Q: What does GGA-PBEsol give for Au4CuGa (Cmmm)?
A: The enthalpy of formation is -0.10 eV atom⁻¹.

Task: estimate the HSE06+D3 result for HRhS2 (Pmn21).
Answer: calculated band gap 1.45 eV

Task: estimate the TM result for Pb₂RuTaO₆ (P4/mmm) (at 10 GPa).
Answer: net spin moment 0.10 μB/atom

Task: estimate the DD-r2SCANH result for YGeTaO₆ (P312) (-3% biaxial strain in the (0001) plane).
Answer: calculated minimum direct band gap 6.525 eV and 50th-percentile optical transition energy 12.25 eV

Q: What does r2SCAN+rVV10 give for Mn2GeCl6 (C2/m) (spins parallel)?
A: The highest spin magnetic moment among all atomic sites is 4.445 μ_B.

Task: estimate the r²SCAN result for baddeleyite-type TiO₂ (P2₁/c) (+3% uniaxial strain along [010]).
Answer: strain energy Es 7.873 meV per atom and uniaxial normal stress (compression negative) 8.950 GPa

Task: estimate the WC result for Ru₂Si (P6₃/mmc) (remark: doubtful: it includes the strain energy of another functional's geometry).
Answer: enthalpy of formation -0.17 eV atom⁻¹

Task: estimate the r²SCAN result for CsGeTaS5 (P-1) (remark: doubtful).
Answer: me* 0.53 m0

Q: What does GGA-PBEsol give for RuAg2CuO4 (P2/m)?
A: The electronic DOS in a window of about ±0.2 eV centered on the Fermi energy is 0.374 states/eV per atom, the spin polarization around the Fermi energy is -11.86 % and the highest spin magnetic moment among all atomic sites is 1.145 μ_B.

Task: estimate the r²SCAN result for Al₄GeSb₂Se (I-42m).
Answer: C13 41.99 GPa, C33 90.24 GPa, C44 42.37 GPa, Poisson's ratio (Voigt–Reuss–Hill average) 0.257, speed of sound (longitudinal, polycrystalline) 5.110 km s⁻¹ and shear sound speed (polycrystalline) 2.921 km s⁻¹

Q: What does LDA give for Ge₂CdBr₆ (P-31m)?
A: The C33 is 39.80 GPa, the C44 is 13.54 GPa and the Poisson's ratio (Voigt–Reuss–Hill average) is 0.310.

Task: estimate the HSE03 result for Pt₂FeCo (Imm2).
Answer: net spin moment 1.58 μB/atom